First-principles data

crystal	symmetry	system	method	remark	result
H interstitial in amorphous In-Zn-O (In:Zn = 1:5)	-	site-averaged	HISS + transition-state theory with r²SCAN prefactors	a learned potential made the glass; not checked against measurements	log10 proton-transfer rate constant (s⁻¹) at 100 °C, O–H···O → O···H–O, lowest-barrier hop, q = +1 4.5; log10 proton-transfer rate constant (s⁻¹) at 250 °C, O–H···O → O···H–O, lowest-barrier hop, q = +1 7.0; log10 proton-transfer rate constant (s⁻¹) at 400 °C, O–H···O → O···H–O, lowest-barrier hop, q = +1 8.4
Cl(ads) on Ni(111)	-	-	RPBE//rev-vdW-DF2	the same calculation in rev-vdW-DF2 missed its lab check on binding energies	ΔG of adsorption at 200 °C and a pressure of 10 Pa, harmonic adsorbate model -2.03 eV; ΔG of adsorption at 300 °C and a pressure of 10 Pa, harmonic adsorbate model -1.82 eV; ΔG of adsorption at 400 °C and a pressure of 10 Pa, harmonic adsorbate model -1.61 eV
one Zn atom filling a single Si vacancy 4.9 Å beneath the Ni/Si-terminated (111) facet of NiSi	-	b < a < c setting	rev-vdW-DF2	this method missed its lab check on pure metals	E_f(Zn_Si) with respect to solid Zn and Si 0.66 eV
amorphous In-Ga-Zn-O (In:Ga:Zn = 4:2:3)	-	Zn atom (neighbours O at 1.92, 2.01, 2.05, 2.12 and 2.32 Å; nearest metal Zn at 3.03 Å; 2.64 Å from the defect) at interstitial H (charge +1; as a hydroxyl; nearest metals Zn at 2.3 Å, Zn at 2.6 Å, Zn at 2.7 Å, In at 2.8 Å and In at 2.8 Å)	HSE06 ΔSCF on r²SCAN geometries	not checked against measurements; a learned potential made the glass; without the cell's charged background, about 0.2 eV higher per unit of positive charge	Zn 2p core-level shift (CLS) from the mean Zn binding energy in the pristine film -0.03 eV
vacant O site in a stack of non-crystalline Al2O3 between W(110) contacts	-	within the amorphous Al2O3 layer, d = 5.8 Å from the electrode's outermost plane, interface 1, 4 Al neighbours, 8.8×10¹³ cm^-2	HSE06	one site in one model; another charge is nearly as low	shortest distance between Al atoms across the vacancy 2.55 angstrom
bare Rh(111)	-	Cl atom (bonded to Nb, and to 2 Rh of the surface; one of 2 alike) of intact adsorbed NbCl5, coverage 1.01 per nm²	r²SCAN on r²SCAN+rVV10 geometries	at best metastable, as a reacted form is lower	Bader charge on Cl in the ground state -0.48 e; atoms-in-molecules (AIM) charge on Cl with the core vacancy present and its charge counted -0.03 e; Bader electron gain ΔN of the adsorbate in response to core ionization (overestimates the transferred charge) 0.69
rhombohedral GaInZnO4	R3m, #160	Gd_In defect, growth conditions chosen to minimise the dopant's formation energy, chemical potentials of -7.92 eV (Gd) and -2.98 eV (In) referenced to the elements	r²SCAN with HSE06 band edges	the guest's 4f shell is frozen; not checked against measurements	E_f(q = 0, EF = E_VBM) 0.71 eV; formation energy (EF = Eg/2) 0.71 eV
the aqueous cleavage of the Ge-H bond of Ge(GeH3)F2-H (a cluster model of germanium) by HF	-	3 further explicit waters, etchant at 1 mol/L, associative path	r²SCAN-D4/SMD//B3LYP-D4	this method missed its lab check; the change with temperature is unreliable; ωB97M-V's barriers for Ge and SiGe are far above those from measured etch rates	log10 of the Eyring rate constant per bond (s⁻¹) at 80 °C and 1 M etchant -1.9
diamond cubic Si	-	Rh_i defect, most favourable atomic arrangement for each defect charge	DD-r²SCAN	-	E(+1/0) - E_VBM 0.17 eV; d(ET − EV)/dp, +1/0 level -6 meV/GPa; d(EC − ET)/dp, +1/0 level -11 meV/GPa
amorphous In-Ga-Zn-O (In:Ga:Zn = 3:1:2)	-	O atom (bonded to 2 In and 1 Ga; 3.57 Å from the defect) at interstitial H (charge -1; as a hydroxyl; nearest metals Ga at 2.5 Å, In at 2.8 Å, Zn at 2.8 Å, Zn at 3.2 Å and Ga at 3.3 Å)	HSE06 on r²SCAN geometries	such values missed their lab check; a learned potential made the glass; it may ionize in a larger cell; metals trap two of the electrons, and in HSE06 such forms are almost never as stable as charge +1	¹⁷O NMR quadrupolar coupling parameter C_Q 4.23 MHz
TiN(111), with a full layer of O in the places of the next N, and H on one O in three versus amorphous SiO2 with 4.1 OH per nm²	-	initial uptake of MoCl5 after the inhibitor butylphosphonic acid (100 Pa; a full layer wherever it stays), precursor at 10 Pa	transition-state theory on rev-vdW-DF2//r²SCAN+rVV10 (no better than guessing on published processes)	this method missed its lab check on sticking probabilities; first steps on ideal surfaces, not a film's selectivity; one patch of a glass that a learned potential made; the slab has a lower form; this approach missed its lab check on selectivity; uptake on SiO2 is rough; uptake on oxidised TiN is rough	base-10 logarithm of the oxidized-TiN-to-SiO2 uptake rate ratio at 250 °C 5.7; base-10 logarithm of the oxidized-TiN-to-SiO2 uptake rate ratio at 400 °C 5.4; base-10 logarithm of the oxidized-TiN-to-SiO2 uptake rate ratio at 550 °C 5.1
the gas-phase dissociative electron attachment e⁻ + ZrCpH → ZrH + Cp⁻	-	-	B2GP-PLYP-D3(BJ)//ωB97X-D3(BJ)	not checked against measurements; a ground state's spin is unsure	0 K thermochemical threshold energy 3.12 eV
RuH2(PF3)* ⟶ RuH2* + PF3* dissociation on the mixed Ru/Si-terminated (110) facet of RuSi (CsCl type)	-	-	harmonic transition-state theory on optB88-vdW//rev-vdW-DF2	the same calculation in rev-vdW-DF2 missed its lab check on barriers; no saddle was found on the path	log10 of the rate constant of the forward reaction in s⁻¹ at 200 °C 6.8; log10 of the rate constant of the forward reaction in s⁻¹ at 300 °C 8.0; log10 of the rate constant of the forward reaction in s⁻¹ at 400 °C 8.9; log10(k_rev/s⁻¹) at 300 °C, per site at unit coverages 9.4
ligand-exchange equilibrium [SiO(OH)3]⁻ + C6H6O2 ⇌ [Si(C6H4O2)(OH)3]⁻ + H2O in water	-	ligand, in any protonation state: catecholate	ωB97M-V/SMD//B3LYP-D4 with 12 explicit outer waters	not checked against measurements, and ωB97M-V/SMD's mean absolute error on binding constants is 1.8 log units	common logarithm of the reaction equilibrium constant at 25 °C 1.0; standard Gibbs free energy of reaction at 25 °C -5.6 kJ/mol
Ru(0001), with a quarter layer of O in hcp hollows (2×2)	-	Cl atom (bonded to Ru of the surface; one of 3 alike) of reacted InCl3 (split into In (on Ru) and 3 × Cl (on Ru)), coverage 0.99 per nm²	r²SCAN on r²SCAN+rVV10 geometries	other products may be lower	Bader charge on Cl in the ground state -0.51 e; atoms-in-molecules (AIM) charge on Cl with the core vacancy present and its charge counted 0.00 e; Bader electron gain ΔN of the adsorbate in response to core ionization (overestimates the transferred charge) 0.59
Zr-alloyed anatase TiO2 with 5 Zr on the Ti sublattice per 8 formula units	-	P2, one SQS relaxed to σij = 0, ideal anatase frame with a ≤ b, single domain, 0 K, constant strain	r²SCAN+rVV10 with PBEsol's Born charges and ε∞	this method missed its lab check	dielectric constant along b between fields of ±1 MV/cm 27.3; induced polarisation along the b axis at 1 MV/cm 2.33 μC/cm²; energy stored per unit volume in a 1 MV/cm field parallel to b 1.16 J/cm³
the gas-phase reaction Fe(hfac)2 + H2O → Fe(OH)(hfac) + Hhfac	-	hfac: hexafluoroacetylacetonato	ωB97M-V//PBE0-D3(BJ)	not checked against measurements	298 K reaction enthalpy 117.1 kJ/mol; reaction Gibbs energy, ΔrG, at T = 298 K and p = 1 bar 98 kJ/mol; reaction Gibbs energy, ΔrG, at T = 500 K and p = 1 bar 83 kJ/mol; reaction Gibbs energy, ΔrG, at T = 700 K and p = 1 bar 67 kJ/mol
the Σ75 (7-51)[11-2] symmetric tilt grain boundary in CsCl-type IrAl	-	-	PBEsol + Landauer transport	the same calculation in r2SCAN missed its lab check on pure metals' clean boundaries; may not be converged	RA 6.46 fΩ m²; average reflection probability R 67.8 %; ballistic Landauer conductance per unit area 0.1051 ×10¹⁵ S/m²
reaction (Cp)* → cyclo[CCHCHCHCH]* + H* on Al/Ni-terminated NiAl(110) precovered with 12.8 Al per nm²	-	surface cell area 0.94 nm²	r²SCAN+rVV10//rev-vdW-DF2	not checked against measurements; the surface itself rearranges	reaction energy E_rxn, non-interacting separate adsorbates 0.45 eV
F-covered SiO2(0001) (α-quartz, 9.7 F/nm²)	-	etch step (*O)SiF3 + HCl(g) → *OH + SiClF3(g) (HCl breaking the last Si-O back bond; once the site has reacted with 1 HF), 1.44 nm² surface cell	r²SCAN+rVV10	-	Si-Cl distance at the transition state (a bond that the reaction forms) 2.48 Å; O-H distance at the transition state (a bond that the reaction forms) 1.17 Å; scissile Cl–H bond length in the transition structure 1.61 angstrom; scissile Si–O bond length in the transition structure 1.74 angstrom; lower bound on the wavenumber of the unstable (imaginary) mode at the TS 641 1/cm
TiO2 anatase	-	single-domain I41/amd phase at 0 K, (101) thin film with 0% in-plane biaxial strain, axes as in undistorted anatase, strain held fixed	r²SCAN+rVV10 with PBEsol's Born charges and ε∞	this method missed its lab check	avg. static dielectric constant κ 47.7; static k value in the film thickness direction 53.7; a-axis static dielectric constant 57.8; static dielectric tensor component εbb 57.7; static permittivity parallel to the c axis 27.7
aqueous speciation reaction [TaO(OH)3(H2O)2] + CH4N2O = [Ta(CH4N2O)(OH)5] + H2O	-	ligand, in any protonation state: urea	r²SCAN-D4/SMD//B3LYP-D4 with no outer waters	not checked against measurements, and ωB97M-V/SMD's mean absolute error on binding constants is 8.1 log units	common logarithm of the reaction equilibrium constant at 25 °C 2.6
germanium (space group Fd-3m) with a substitutional bismuth concentration of 1.4×10²¹ atoms/cm³ (3.12 at.%)	-	neutral dopants in a periodic supercell, undoped r2SCAN lattice parameters, without SOC, CBM taken at L	TASK on r²SCAN geometries	the same calculation in HSE06 missed its lab check; the sampled k-points may miss some valleys	increase in the absorption threshold energy on adding the same number of electrons to the undoped host in jellium 0.659 eV; m*e,opt of the undoped host at matched carrier density with jellium compensation 0.193 m_0; intraband plasma frequency of the pure host at equal electron doping with a homogeneous neutralizing background 3.12 eV
the aqueous oxidation of the Si-Si bond of SiH2(SiH3)-SiH3 (a cluster model of silicon) by HOCl	-	3 further explicit waters, etchant at 1 mol/L, one-step oxidation	LC-ωPBE-D3(BJ)/SMD//B3LYP-D4	this method missed its lab check; the change with temperature is unreliable	log10 of the Eyring rate constant per bond (s⁻¹) at 80 °C and 1 M etchant -8.1
Mn_Hf in free-standing monolayer 1T-HfS2	-	-	HSE06	a hybrid suits the metal reservoir poorly; not checked against measurements	formation energy when neutral (from α-Mn and hcp Hf) 3.81 eV
the reaction N2H4* → 2 NH2* on Mo(110) precovered with 2.3 (Cp) per nm²	-	1.75 nm² cell	rev-vdW-DF2	this method missed its lab check on clean surfaces' barriers; any barrier to entering the layer is left out	transition-state energy relative to the gas-phase reactant -1.06 eV
Ag substituting for W in amorphous W36Si14N50	-	site-averaged	r2SCAN	a learned potential made the glass	electrons lost by Ag according to Bader charge analysis 0.14 e; volume enclosed by the zero-flux surfaces around Ag 16.5 Å^3; magnetic moment of Ag 0.0 μ_B; dNN of Ag 2.23 angstrom
reaction HBr* → Br* + H* on Si-terminated TiSi(210) (axes b < c < a)	-	-	rev-vdW-DF2	not checked against measurements	reaction energy E_rxn, non-interacting separate adsorbates -1.27 eV
monoclinic MoAs2	C2/m, #12	structure optimized with r2SCAN, axes chosen so that a > c > b	LAK	-	ρ0λ from the directionally averaged conductivity in the constant-mean-free-path approximation 29.9 ×10⁻¹⁶ Ω m²
T-phase (P42/nmc) Hf0.5Zr0.5O2 (101) film with 5 layers of metal ions and vacuum on both sides	-	indexed with a = 3.6 Å, b = 3.6 Å, c = 5.2 Å, alternating Hf/Zr layers, coverage of 3 NH3 per 45 Å² surface cell on each side	r²SCAN+rVV10	not checked against measurements; it may have no barrier to the lower form; some molecules are loosely bound and turn easily; sensitive to the arrangement of H; only metastable; the k-mesh can miss a band edge	electron affinity (E_vac − bulk EC), higher-E_vac face 1.18 eV; electron affinity (EA) based on the bulk conduction band edge, on the side where the vacuum level is lower 0.81 eV
unsupported 2-cation-layer ZrO2 (100) slab cleaved from the cubic Fm-3m phase	-	adsorbates: none, symmetry: constrained	HSE06 on r²SCAN+rVV10 geometries	not checked against measurements; keeps its phase only while its symmetry is held; the k-mesh can miss a band edge	electron affinity from the bulk CBM, averaged over both surfaces 4.27 eV
gas-phase reaction cyclo[CH2CH2CH2CH2CH2CH2CH2CH2] → cyclo[CH2CH2CH2CH2CH2CH2CH2CH] + H	-	-	r²SCAN+rVV10//PBE0-D3(BJ)	-	ΔHr(T = 298 K) 366.6 kJ/mol